DFT results

MgNiO$_{6}$Ti$_{2}$ (space group R3) by r2SCAN+U → average on-site force constant of Mg 158 N/m, average on-site force constant of Ni 182 N/m, average on-site force constant of Ti 391 N/m, average on-site force constant of O 219 N/m
MgCr2Se4 (space group Fd-3m) by r2SCAN → Mg-projected mean phonon frequency 250 cm^-1, Cr-projected mean phonon frequency 224 cm^-1, Se-projected mean phonon frequency 155 cm^-1
hexagonal O$_{3}$Y$_{2}$ (space group P$\bar{3}$m1), at 600 K by r2SCAN → Λ$_{median}$ of heat-carrying phonons 4.0 nm, median group velocity v$_{g}$ of the heat carriers 3.8 km s⁻¹, median phonon scattering time for heat-carrying modes 1.2 ps
CuGa$_{2}$MnRh$_{2}$Ti$_{2}$ (space group P$\bar{4}$m2) by r2SCAN → plasma frequency along the a axis 3.3 eV, plasma frequency ω$_{p}$ along c 2.9 eV
As$_{4}$CdIn$_{2}$Sn (space group I$\bar{4}$2m) by r2SCAN+rVV10 → % change in a per 1% change in cell volume 0.33, relative change in cell parameter c (%) for a relative volume change of 1% 0.33
GeNaNd$_{3}$S$_{7}$ (space group P6$_{3}$) by r2SCAN → specific isochoric heat capacity c$_{v}$ at T = 298 K 0.363 kJ/(kg K)
AsCuO$_{6}$Te (space group P$\bar{3}$1c) by r2SCAN → Cu-projected mean phonon frequency 82 cm^-1, As-projected mean phonon frequency 293 cm^-1, Te-projected mean phonon frequency 237 cm^-1, O-projected mean phonon frequency 454 cm^-1
Ag$_{2}$GeHgSe$_{3}$Te (space group Cm) by r2SCAN + SOC (remark: The undoped crystal's own electrons and holes change the coefficient by 10 μV/K or more up to 10¹⁹ per cm³ at 300 K, up to 10²⁰ at 600 K and up to 10²⁰ at 900 K, and the second set's often at heavier doping and lower temperature too. Those values, of which some even have their sign reversed, hang on the gap, and on giving electrons and holes the same relaxation time. r2SCAN usually makes a gap too narrow. HSE06 gives these bands a gap of 0.35 eV) → Seebeck coefficient S of the undoped material at 300 K along the principal axis of lowest conductivity -109 uV/K, Seebeck coefficient S of the undoped material at 600 K along the principal axis of lowest conductivity -125 uV/K, Seebeck coefficient S of the undoped material at 900 K along the principal axis of lowest conductivity -136 uV/K
LaO$_{9}$Sb$_{3}$ (space group Cmcm), conduction electrons by HSE06 + SOC → max. power factor/τ (T = 300 K) 2.5 ×10¹⁰ W/(m K² s), max. power factor/τ (T = 600 K) 7.0 ×10¹⁰ W/(m K² s), max. power factor/τ (T = 900 K) 13 ×10¹⁰ W/(m K² s)
KPrTe4 (space group P4/nbm), at 300 K by r2SCAN+rVV10 → κ$_{ph}$ 1.3 W/(m K), isotope-pure lattice thermal conductivity (LTC) 1.3 W/(m K), lattice thermal conductivity κ$_{L}$ for 100 nm grains 1.0 W/(m K), phononic thermal diffusivity 1.1 mm²/s, isochoric heat capacity Cv 1.16 MJ/(m³ K), heat-capacity-weighted anharmonic linewidth (% of frequency) 2.5
GeHg$_{2}$P$_{4}$Si (space group I$\bar{4}$) by r2SCAN → calculated minimum direct band gap 0.99 eV, calculated band gap in the presence of spin-orbit coupling 0.99 eV
double perovskite CaMnO$_{6}$Ti$_{2}$ (space group P4$_{2}$mc), at 300 K by r2SCAN+U → κ$_{L}$ along a in a single 100 nm grain 3.3 W/(m K), lattice thermal conductivity along the b axis within a single 100 nm grain 3.3 W/(m K), single-grain lattice thermal conductivity κ$_{l}$ (c axis, 100 nm grain) 2.6 W/(m K)
P$_{5}$Pr (space group P2$_{1}$/m), conduction electrons by r2SCAN + SOC (remark: The undoped crystal's own electrons and holes change the coefficient by 10 μV/K or more up to 10¹⁸ per cm³ at 300 K, up to 10¹⁹ at 600 K and up to 10²⁰ at 900 K, and the second set's often at heavier doping and lower temperature too. Those values hang on the gap, and on giving electrons and holes the same relaxation time. r2SCAN usually makes a gap too narrow. In the DFT code and without spin-orbit coupling, HSE06 gives these bands a gap of 0.53 eV) → Seebeck coefficient α for a doping density of 1e+18/cm³ at 900 K -54 uV/K, Seebeck coefficient α for a doping density of 1e+19/cm³ at 900 K -80 uV/K, Seebeck coefficient α for a doping density of 1e+20/cm³ at 900 K -154 uV/K
KNaO$_{5}$Si$_{2}$ (space group P2$_{1}$/c), at 300 K by r2SCAN → lattice thermal conductivity (κ$_{l}$) along [100] 3.3 W/(m K), κ$_{L}$,b 1.4 W/(m K), LTC along the c-axis 1.4 W/(m K)
SSb$_{3}$Sc$_{5}$ (space group P6$_{3}$/mcm) by r2SCAN → dω_max/dP 6.8 cm-1/GPa, γ$_{i}$ of the highest-frequency mode 1.52, lowest mode Grüneisen constant from 50 cm-1 upwards 1.1, K 84 GPa
Cd$_{2}$HgS$_{3}$ (space group Cmc2$_{1}$), conduction electrons by HSE06 + SOC → Seebeck coefficient α for a doping density of 1e+18/cm³ at 300 K -248 uV/K, Seebeck coefficient α for a doping density of 1e+19/cm³ at 300 K -91 uV/K, Seebeck coefficient α for a doping density of 1e+20/cm³ at 300 K -24 uV/K
Cu$_{3}$NbSeTe$_{3}$ (space group R3m) by r2SCAN and r2SCAN+rVV10 (remark: signs depend on the cell's orientation) → clamped-ion electro-optic coefficient r$_{22}$ -1.80 pm/V, clamped-ion electro-optic coefficient r$_{33}$ 1.02 pm/V, clamped-ion electro-optic coefficient r$_{51}$ -0.51 pm/V, clamped-ion electro-optic coefficient r$_{13}$ -0.48 pm/V
fluorite-type BaCl$_{2}$, holes by r2SCAN + SOC → Seebeck coefficient α for a doping density of 1e+18/cm³ at 300 K 727 uV/K, Seebeck coefficient α for a doping density of 1e+19/cm³ at 300 K 530 uV/K, Seebeck coefficient α for a doping density of 1e+20/cm³ at 300 K 336 uV/K, Seebeck coefficient α for a doping density of 1e+21/cm³ at 300 K 172 uV/K
AgCuO$_{8}$S$_{2}$ (space group C2/m) by r2SCAN → ΔE$_{f}$ -1.10 eV atom⁻¹
Mg$_{2}$S$_{3}$Zn (space group Cc), at 300 K by r2SCAN → κ$_{L}$ along a in a single 100 nm grain 6.5 W/(m K), lattice thermal conductivity along the b axis within a single 100 nm grain 5.7 W/(m K), single-grain lattice thermal conductivity κ$_{l}$ (c axis, 100 nm grain) 6.8 W/(m K)
BaGeN$_{2}$ (space group Cmce), at 300 K by r2SCAN → v$_{median}$ of heat carriers along the axis of largest κ 2.0 km s⁻¹, median relaxation time of heat-carrying phonons along the highest-κ direction 7.2 ps
GaInMgTe$_{4}$ (space group I$\bar{4}$) by r2SCAN+rVV10 → specific isochoric heat capacity c$_{v}$ at T = 298 K 0.233 kJ/(kg K)
CsIO$_{3}$ (space group R3m) by r2SCAN → single-crystal elastic constant C11 46.2 GPa, single-crystal elastic constant C12 15.0 GPa, single-crystal elastic constant C13 12.3 GPa, single-crystal elastic constant C33 37.3 GPa, single-crystal elastic constant C44 14.0 GPa, single-crystal elastic constant C14 -3.8 GPa
As$_{2}$Ba$_{2}$Zn (space group Cmc2$_{1}$), at 300 K by r2SCAN+rVV10 → κ$_{L}$ along a in a single 100 nm grain 2.1 W/(m K), lattice thermal conductivity along the b axis within a single 100 nm grain 0.65 W/(m K), single-grain lattice thermal conductivity κ$_{l}$ (c axis, 100 nm grain) 0.85 W/(m K)